{"compound": "Ge4HfV", "space_group": "#12", "method": "r2SCAN meta-GGA", "calculated E_gap [eV]": 0.0}